Computed values

* In2Ga2TeS3 (space group R3m, rhombohedral): PBEsol+D3(BJ) (remark: doubtful: it includes the strain energy of another functional's geometry) ΔE_mix vs. R3m InGaS2 and R3m InGaTe2 60.42 meV atom⁻¹